DFT results

Crystal	System	Functional	Remark	Maximum Cl recoil energy in the slab [eV]
(2×1)-reconstructed Si0.5Ge0.5(100) surface with every dimer atom capped by a single Cl	one impact of a neutral 25 eV Ne atom, incident along the normal, aimed at a point 0.1 Å from the highest Si atom, on a line that passes 0.64 Å from Cl 1.9 Å above the top and 0.10 Å from Si at the top, slab at 0 K	r²SCAN molecular dynamics	one trajectory, not a mean	12.86